Simulation summary

amorphous In40Sn23Zn23W14 oxide
functional: r2SCAN with HSE06's shift
remark: a learned potential made the glass
calculated Tauc gap energy ET: 2.98 eV
index of refraction (n) for 633 nm light: 2.057

amorphous Al0.76Zr0.19Ti0.05O1.62
functional: r2SCAN with HSE06's shift
remark: a learned potential made the glass
calculated Tauc gap energy ET: 4.39 eV
index of refraction (n) for 633 nm light: 1.832

amorphous silicon magnesium oxynitride (Mg/(Si+Mg) = 0.19, N/(N+O) = 0.19)
functional: r2SCAN with HSE06's shift
remark: a learned potential made the glass
calculated Tauc gap energy ET: 5.59 eV
index of refraction (n) for 633 nm light: 1.613

amorphous Si50P26Al24 oxide
functional: r2SCAN with HSE06's shift
remark: a learned potential made the glass
calculated Tauc gap energy ET: 7.09 eV
index of refraction (n) for 633 nm light: 1.481

amorphous Si72B28 oxynitride with 36% N
functional: r2SCAN with HSE06's shift
remark: a learned potential made the glass
calculated Tauc gap energy ET: 5.33 eV
index of refraction (n) for 633 nm light: 1.655

amorphous Si0.68B0.16Zr0.16O1.92
functional: r2SCAN with HSE06's shift
remark: a learned potential made the glass
calculated Tauc gap energy ET: 5.83 eV
index of refraction (n) for 633 nm light: 1.557

amorphous Al0.77B0.23O1.5
functional: r2SCAN with HSE06's shift
remark: a learned potential made the glass
calculated Tauc gap energy ET: 6.01 eV
index of refraction (n) for 633 nm light: 1.631

amorphous Si0.05Se0.95
functional: r2SCAN with HSE06's shift
remark: a learned potential made the glass; this method failed a lab check: Tauc gap, between like materials
calculated Tauc gap energy ET: 1.47 eV

amorphous Ge0.17Te0.3S0.53
functional: r2SCAN with HSE06's shift
remark: a learned potential made the glass; this method failed a lab check: Tauc gap, between like materials
calculated Tauc gap energy ET: 1.24 eV

amorphous Ge0.12Sb0.3Te0.58
functional: r2SCAN with HSE06's shift
remark: a learned potential made the glass; this method failed a lab check: Tauc gap, between like materials
calculated Tauc gap energy ET: 0.641 eV

amorphous Al0.64Ca0.36O1.32
functional: r2SCAN with HSE06's shift
remark: a learned potential made the glass
calculated Tauc gap energy ET: 5.43 eV
index of refraction (n) for 633 nm light: 1.690

amorphous Ta67Si25Sr8 oxide
functional: r2SCAN with HSE06's shift
remark: a learned potential made the glass
calculated Tauc gap energy ET: 4.90 eV
index of refraction (n) for 633 nm light: 1.900

amorphous Ge0.1Sb0.24Se0.66
functional: r2SCAN with HSE06's shift
remark: a learned potential made the glass; this method failed a lab check: Tauc gap, between like materials
calculated Tauc gap energy ET: 1.47 eV

amorphous aluminum zirconium silicon oxynitride (Zr/(Al+Zr+Si) = 0.29, Si/(Al+Zr+Si) = 0.07, N/(N+O) = 0.28)
functional: r2SCAN with HSE06's shift
remark: a learned potential made the glass
calculated Tauc gap energy ET: 3.89 eV
index of refraction (n) for 633 nm light: 2.004

amorphous Ge0.19Se0.18S0.63
functional: r2SCAN with HSE06's shift
remark: a learned potential made the glass; this method failed a lab check: Tauc gap, between like materials
calculated Tauc gap energy ET: 2.24 eV

amorphous Al0.63Hf0.27Y0.1O1.635
functional: r2SCAN with HSE06's shift
remark: a learned potential made the glass
calculated Tauc gap energy ET: 5.83 eV
index of refraction (n) for 633 nm light: 1.834

amorphous Hf37Ta31Al25Zr7 oxide
functional: r2SCAN with HSE06's shift
remark: a learned potential made the glass
calculated Tauc gap energy ET: 4.91 eV
index of refraction (n) for 633 nm light: 2.000

amorphous silicon magnesium oxynitride (Mg/(Si+Mg) = 0.46, N/(N+O) = 0.27)
functional: r2SCAN with HSE06's shift
remark: a learned potential made the glass
calculated Tauc gap energy ET: 5.18 eV
index of refraction (n) for 633 nm light: 1.712

amorphous Si0.71Al0.17Ge0.12O1.915
functional: r2SCAN with HSE06's shift
remark: a learned potential made the glass
calculated Tauc gap energy ET: 5.79 eV
index of refraction (n) for 633 nm light: 1.489

amorphous Hf66Si22Ta12 oxide
functional: r2SCAN with HSE06's shift
remark: a learned potential made the glass
calculated Tauc gap energy ET: 5.31 eV
index of refraction (n) for 633 nm light: 1.967

amorphous Zr0.61Hf0.23Al0.16O1.92
functional: r2SCAN with HSE06's shift
remark: a learned potential made the glass
calculated Tauc gap energy ET: 5.19 eV
index of refraction (n) for 633 nm light: 2.115

amorphous Ag0.23As0.26Se0.51
functional: r2SCAN with HSE06's shift
remark: a learned potential made the glass; this method failed a lab check: Tauc gap, between like materials
calculated Tauc gap energy ET: 1.05 eV

amorphous Hf0.35Ta0.35Al0.3O2.025
functional: r2SCAN with HSE06's shift
remark: a learned potential made the glass
calculated Tauc gap energy ET: 4.95 eV
index of refraction (n) for 633 nm light: 2.016

a-Ta14.5Al11.8Hf4.3Si2.3O67.1
functional: r2SCAN with HSE06's shift
remark: a learned potential made the glass
calculated Tauc gap energy ET: 5.05 eV
index of refraction (n) for 633 nm light: 1.899

amorphous Si54Ba34P12 oxide
functional: r2SCAN with HSE06's shift
remark: a learned potential made the glass
calculated Tauc gap energy ET: 6.43 eV
index of refraction (n) for 633 nm light: 1.625

amorphous Ge0.32Sb0.33S0.35
functional: r2SCAN with HSE06's shift
remark: a learned potential made the glass; this method failed a lab check: Tauc gap, between like materials
calculated Tauc gap energy ET: 0.531 eV

amorphous Hf50Al30Ba20 oxide
functional: r2SCAN with HSE06's shift
remark: a learned potential made the glass
calculated Tauc gap energy ET: 5.60 eV
index of refraction (n) for 633 nm light: 1.899

amorphous Ge0.25Sb0.18Se0.57
functional: r2SCAN with HSE06's shift
remark: a learned potential made the glass; this method failed a lab check: Tauc gap, between like materials
calculated Tauc gap energy ET: 1.18 eV

amorphous aluminum hafnium strontium zirconium oxynitride (Hf/(Al+Hf+Sr+Zr) = 0.25, Sr/(Al+Hf+Sr+Zr) = 0.11, Zr/(Al+Hf+Sr+Zr) = 0.06, N/(N+O) = 0.43)
functional: r2SCAN with HSE06's shift
remark: a learned potential made the glass
calculated Tauc gap energy ET: 3.70 eV
index of refraction (n) for 633 nm light: 2.065

amorphous Hf0.51Y0.35La0.14O1.755
functional: r2SCAN with HSE06's shift
remark: a learned potential made the glass
calculated Tauc gap energy ET: 5.49 eV
index of refraction (n) for 633 nm light: 2.029

amorphous B0.54Si0.22K0.15Al0.09O1.46
functional: r2SCAN with HSE06's shift
remark: a learned potential made the glass
calculated Tauc gap energy ET: 7.10 eV
index of refraction (n) for 633 nm light: 1.484

amorphous silicon aluminum oxynitride (Al/(Si+Al) = 0.24, N/(N+O) = 0.18)
functional: r2SCAN with HSE06's shift
remark: a learned potential made the glass
calculated Tauc gap energy ET: 5.74 eV
index of refraction (n) for 633 nm light: 1.611